DFT results

Compound	Symmetry	System	Theory	Remark	Result
monoclinic AlSBr	#12	Cd-on-Al substitution (CdAl), 1 out of 12	SCAN+rVV10	doubtful: it includes the strain energy of another functional's geometry	substitution energy E_sub 2.97 eV
NiPo	P63/mmc	Au substituting for Ni, 1 in 16	GGA-PBEsol	-	mean density of states in a window of roughly ±0.4 eV centred on EF 0.626 states/eV per atom